formula & space group & method & computed largest spacing between adjacent energy levels near the Fermi level [eV] & computed highest occupied to lowest unoccupied eigenvalue gap [eV] \\
\hline
Mg1 Pb7 Se8 & P$\bar{1}$ & HSEsol & 0.919 & 0.919 \\
Al1 Ga5 N6 & Pmm2 & DD-r²SCANH & 3.887 & 3.887 \\